Formula & System & Functional & Remark & Result \\
\hline
aqueous cleavage of the Si-O bond of Si(OH)3-OAs(OH)2 (a cluster model of arsenic-doped oxide) by OH⁻ with N(CH3)4⁺ & 3 further explicit waters, etchant at 1 mol/L, its parts already together, associative path & ωB97M-V/C-PCM//B3LYP-D4 & this method missed its lab check & Gibbs free energy barrier at 25 °C (largest rise from the reactants or any preceding minimum) 57.5 kJ mol⁻¹; log10 of the reaction rate per bond in 1/s from the Eyring equation at 25 °C with the preassociated etchant complex at 1 M 2.7 \\
α-cristobalite SiO2(101) with 2.4 OSiMe3 and 2.4 OH per nm² & S atom (in F3S; bonded to 3 F, and to C of the surface) of reacted SF4 (split into CH3F3S (with CH3 from the slab, with no bond to the surface) and F (on Si)), coverage 0.61 per nm² & HSE06 ΔSCF on r2SCAN+rVV10 geometries & its lab check passed, but had no case like this; one of several forms of this termination; other products may be lower & S 2p3/2 BE (vs. E_vac of the adsorbate-free surface, one-point calibration to experiment) 173.62 eV \\
amorphous ternary oxide containing indium and gallium in a mole ratio of 1 to 5 & Ga atom (bonded to 5 O; to 6 O without the defect; 2.33 Å from the defect) at an O vacancy (charge +2; the missing O was bonded to 3 Ga; nearest metals Ga at 2.0 Å, Ga at 2.0 Å, Ga at 2.3 Å, Ga at 2.8 Å and Ga at 3.0 Å) & LAK on r2SCAN geometries & such values missed their lab check; a learned potential made the glass & ⁷¹Ga NMR quadrupolar coupling parameter C_Q -16.5 MHz \\
amorphous In-Ga-Zn oxide (In:Ga:Zn = 2:1:3) & In atom (bonded to 5 O; to 6 O without the defect; 2.44 Å from the defect) at an O vacancy holding one H (charge +1; as H on metal; the missing O was bonded to 4 In; nearest metals In at 2.1 Å, In at 2.2 Å, In at 2.4 Å, In at 2.7 Å and Zn at 3.0 Å) & LAK on r2SCAN geometries & such values missed their lab check, which had only other elements; a learned potential made the glass & quadrupole coupling constant C_Q of ¹¹⁵In 328 MHz \\